DFT results

At the r2SCAN level, tetragonal Mo2CoRu (space group No. 139) shows a mean spins by Hirshfeld partitioning (Co) of 1.09 μB.

According to r2SCAN, tetragonal Ti2CrPt2CuAl2 (space group No. 115) (remark: The state that began with all its spins parallel has moments of quite other sizes, and lies 204 meV per spin above this order in r2SCAN, which is far more than in the model. So its spins don't follow the model, and none of these values can be relied on) has a mean spins by Hirshfeld partitioning (Cr) of 0.50 μB.

According to r2SCAN, hexagonal CrIr3 (space group No. 194) has a mean spins by Hirshfeld partitioning (Cr) of 1.88 μB.

According to r2SCAN, Sc3MgFe (space group Pmma) has a mean spins by Hirshfeld partitioning (Fe) of 1.92 μB.